Calculated properties

We ran HISS on Pd4Cu3Sn2 in C2/m, no. 12 (biaxial ε∥ = +1%, (100) plane) and found that its volume is 15.2 Å³ per atom.

When Mn3Se4 in Fd-3m is calculated with HSE12s, the volume is 23.5 Å³ per atom.